DFT results

With DFT (r2SCAN), we obtain for Ca5Cu2In (I4/mcm) a reflectance (450 nm) of 62 %, a reflectance (550 nm) of 65 %, a reflectance (633 nm) of 66 % and a reflectance (650 nm) of 66 %.

With DFT (r2SCAN), we obtain for Au4Ga2Bi3 (C2/m) a reflectance (450 nm) of 74 %, a reflectance (550 nm) of 74 %, a reflectance (633 nm) of 74 % and a reflectance (650 nm) of 74 %.

Calculations on Hf5ZrZn4 (P4/mmm) with DFT (r2SCAN) yield a reflectance (450 nm) of 55 %, a reflectance (550 nm) of 55 %, a reflectance (633 nm) of 55 % and a reflectance (650 nm) of 55 %.

Calculations on Pt4Si (I4/m) with DFT (r2SCAN) yield a reflectance (450 nm) of 48 %, a reflectance (550 nm) of 57 %, a reflectance (633 nm) of 62 % and a reflectance (650 nm) of 63 %.

Calculations on Sr2Pd6Ge3 (P-62m) with DFT (r2SCAN) yield a reflectance (450 nm) of 51 %, a reflectance (550 nm) of 54 %, a reflectance (633 nm) of 54 % and a reflectance (650 nm) of 53 %.

With r²SCAN+rVV10, we obtain for LaMgBi2 (P4/nmm) a reflectance (450 nm) of 48 %, a reflectance (550 nm) of 44 %, a reflectance (633 nm) of 38 % and a reflectance (650 nm) of 38 %.

With DFT (r2SCAN), we obtain for ErPdZn (P-62m) a reflectance (450 nm) of 47 %, a reflectance (550 nm) of 50 %, a reflectance (633 nm) of 63 % and a reflectance (650 nm) of 63 %.

Calculations on La2Y2Au3 (I2_13) with DFT (r2SCAN) yield a reflectance (450 nm) of 56 %, a reflectance (550 nm) of 67 %, a reflectance (633 nm) of 69 % and a reflectance (650 nm) of 68 %.